Crystal; Symmetry; System; Theory; Result
Ca7Ni12TiO32; Cm; -; r2SCAN+U; "shear modulus 58 GPa; Young's modulus 154 GPa"
BaSiP2; C2/c; -; r2SCAN+rVV10; "shear modulus 34 GPa; Young's modulus 86 GPa"
Pt8In; I4/mmm; -; r2SCAN; "elongation of the equilibrium shape 1.02; flatness of the equilibrium shape 1; share of the equilibrium shape on its main form of face 53.1 %; mean surface energy of the equilibrium shape 1.66 J/m²; formation energy of a 5 nm particle 0.015 eV per atom; sphericity of the equilibrium shape 0.94"
CaTi2SnO6; Pmn21; -; the study of doping limits (r2SCAN, against HSE06's band edges); n-type doping limit below the conduction-band bottom 1.03 eV
BiMoO4; Pnna; -; r2SCAN; "density 7.55 g/cm³; energy above competing phases 54 meV/atom; cohesive energy 4.99 eV/atom; states at Fermi level 0.27 per eV per atom"
ordered Mg2Zr0.5Ti2.5O8; P1; -; r2SCAN; bulk modulus 124 GPa
HfCuGe; Pnma; (010) surface; PET-MAD; adsorption energy of whole CO by a learned potential, which relaxed the structures -2.45 eV
MgW2O6; Pmn21; -; r2SCAN+U+rVV10; net magnetic moment 0.00 μB per atom
La3Ga4Ge4; P2/m; -; r2SCAN+rVV10; net magnetic moment 0.00 μB per atom
delafossite CuGaO2; R-3m; -; r2SCANh; net magnetic moment 0.00 μB per atom
Dy2TeS2; Pnma; -; r2SCAN; formation energy -2.10 eV per atom
ordered K0.5Na1.5Ga2Se3; C2/m; (11-1) surface; r2SCAN+rVV10; surface energy 0.55 J/m²
Sr17Cu18ZnP18; C2; (20-1) surface; r2SCAN; surface energy 0.92 J/m²
Sc2WC2; C2/c; (010) surface; r2SCAN; surface energy 2.04 J/m²
KScS2; R-3m; -; r2SCAN; "density 2.68 g/cm³; cohesive energy 4.72 eV/atom"
Zn32Ta15VO72; P3; -; HSE06; computed band gap 3.94 eV
RuW17Se36; Amm2; -; HSE06+D3; formation energy -0.60 eV per atom
pentacopper silicide; P-62m; -; PBEsol; "shear modulus 50 GPa; Young's modulus 138 GPa"
BaBi2O6; P-31m; -; an optimally tuned hybrid (PBE-based); "tuned share of exact exchange at short range 20.5 %; spread of the Wannier function that it's tuned on 2.94 Å²"
CsKSnS3; C2/m; -; G0W0@r2SCAN (with r2SCAN's spin-orbit coupling added); "computed least direct gap by G0W0 with spin-orbit coupling 4.36 eV; computed excess of the least direct gap over the band gap by G0W0 with spin-orbit coupling 0.09 eV"
BiGa2S4; P4/nnc; -; r2SCAN; formation energy -0.71 eV per atom
NaSmO2; I41/amd; (001) surface; r2SCAN; surface energy 0.77 J/m²
Gd2Co2GaC; Immm; -; r2SCAN; computed band gap 0.00 eV
Cs3IO5; Cmcm; (101) surface; r2SCAN; surface energy 0.32 J/m²